Simulation summary

* W((CH3)3CN)2(N(CH3)2) adsorbed on W(110): rev-vdW-DF2 d_min(W_ads-W_surf) 2.54 angstrom, shortest interfacial C–W bond, adsorbate C to surface W 2.66 angstrom, shortest interfacial H–W bond, adsorbate H to surface W 2.16 angstrom, shortest interfacial N–W bond, adsorbate N to surface W 2.21 angstrom, longest intra-adsorbate C-C bond length 1.54 angstrom, max. W-N bond length (adsorbate) 2.12 angstrom